Calculated properties

Task: estimate the HISS result for Ga on Ti's site in rutile TiO2 in P42/mnm (net spin 2 μB at charge +1 and 1 μB at charge 0) (remark: depends on the cell's size; such values missed their lab check).
Answer: E<sub>em</sub> for electron capture at q = +1 (vertical, if radiative) 1.76 eV

Task: estimate the transition-state theory on RPBE//r²SCAN+rVV10 result for the reaction H2O → OH* + H* (dissociative adsorption) on bare GaAs(110) (1.35 nm² cell) (remark: r2SCAN+rVV10 missed its lab check on barriers).
Answer: log10[k(300 °C)/s⁻¹], starting from the adsorbed state 1.9 and log10[k(400 °C)/s⁻¹], starting from the adsorbed state 3.6